Ba2MgAu3Zn4 in P-4m2, neutral Au vacancy (4-fold site), 30-atom cell, from the pure elements
functional: DFT (r2SCAN)
remark: doubtful: it includes the strain energy of another functional's geometry
defect formation energy: 1.85 eV